ZrS (P4/nmm)
functional: GFN1-xTB (tight binding)
average DOS within approximately ±0.4 eV of the Fermi level: 3.296 states/eV per atom

IrPSe (Pmn21)
functional: DFT-PBEsol
B_0: 184 GPa